First-principles data

We ran DFT-PBEsol on InScYN3 (P3m1) (-2% uniaxial strain along [0001]) and found that its unit-cell parameter a is 3.337 Å, its unit cell dimension c is 7.791 Å, its calculated density is 6.425 g/cm3, its ⟨dNN⟩ is 2.299 Å, its shortest Sc nearest-neighbour distance is 2.245 Å and its distance from Sc to its farthest first-shell neighbor is 2.312 Å.